{"formula": "La2Y", "sg": "I4/mmm, no. 139", "xc": "PBEsol", "shear modulus G [GPa]": 16, "elastic modulus [GPa]": 41}
{"formula": "Pt2MoO4", "sg": "P2/c, no. 13", "xc": "r²SCAN", "shear modulus G [GPa]": 63, "elastic modulus [GPa]": 165}
{"formula": "WSeS", "sg": "P31m", "xc": "r2SCAN+rVV10", "shear modulus G [GPa]": 26, "elastic modulus [GPa]": 66}
{"formula": "Mn2Ru6N", "sg": "P-3m1, no. 164", "xc": "r²SCAN", "shear modulus G [GPa]": 164, "elastic modulus [GPa]": 407}
{"formula": "ordered Ba1.5Sr1.5Au2Al2O5", "sg": "R3, no. 146", "xc": "r²SCAN", "shear modulus G [GPa]": 36, "elastic modulus [GPa]": 94}
{"formula": "CdGaAsS", "sg": "Pmn21", "xc": "r²SCAN", "shear modulus G [GPa]": 29, "elastic modulus [GPa]": 76}
{"formula": "YIr3B", "sg": "Pm-3m, no. 221", "xc": "r2SCAN+rVV10", "shear modulus G [GPa]": 120, "elastic modulus [GPa]": 308}
{"formula": "BaReOs3Si4", "sg": "P1", "xc": "r²SCAN", "shear modulus G [GPa]": 58, "elastic modulus [GPa]": 152}
{"formula": "Rh13Al2", "sg": "P-1", "xc": "r²SCAN", "shear modulus G [GPa]": 132, "elastic modulus [GPa]": 337}
{"formula": "In3Se2S2", "sg": "C2/m", "xc": "r²SCAN", "shear modulus G [GPa]": 29, "elastic modulus [GPa]": 73}
{"formula": "CuNi4O5", "sg": "P-1, no. 2", "xc": "r2SCAN+U", "shear modulus G [GPa]": 88, "elastic modulus [GPa]": 230}
{"formula": "Y5Th3B20", "sg": "P1, no. 1", "xc": "r²SCAN", "shear modulus G [GPa]": 111, "elastic modulus [GPa]": 264}
{"formula": "NaPrSnSe3", "sg": "P3m1, no. 156", "xc": "r2SCAN+rVV10", "shear modulus G [GPa]": 23, "elastic modulus [GPa]": 58}
{"formula": "ScHSe", "sg": "P-6m2, no. 187", "xc": "r²SCAN", "shear modulus G [GPa]": 76, "elastic modulus [GPa]": 181}
{"formula": "BaPb2Co3Ge3O12", "sg": "P6_3, no. 173", "xc": "r2SCAN+U", "shear modulus G [GPa]": 23, "elastic modulus [GPa]": 62}
{"formula": "Nb12RhGe3", "sg": "Fm-3, no. 202", "xc": "r²SCAN", "shear modulus G [GPa]": 85, "elastic modulus [GPa]": 222}